DFT results

1. CeS₂Cl₅ (space group P1): r2SCAN+rVV10 cell volume per atom 28.0 Å³ per atom
2. InTaSe₂ (space group P6̄m2): DFT-r2SCAN cell volume per atom 22.8 Å³ per atom
3. Sc₂Mg₂CuAgAu₂ (space group P4̄m2): DFT-r2SCAN cell volume per atom 17.9 Å³ per atom
4. SrScBi₃ (space group Pbcm): r2SCAN+rVV10 cell volume per atom 31.5 Å³ per atom
5. Zr₄NS₅ (space group C2/m): DFT-r2SCAN cell volume per atom 19.1 Å³ per atom
6. BaCuPaSe₄ (space group P2₁/m): r2SCAN+rVV10 cell volume per atom 25.6 Å³ per atom
7. C₁₄H₂₀FNOS (space group P2₁): r2SCAN+rVV10 cell volume per atom 8.7 Å³ per atom
8. YGaCl (space group P3̄m1): r2SCAN+rVV10 cell volume per atom 23.9 Å³ per atom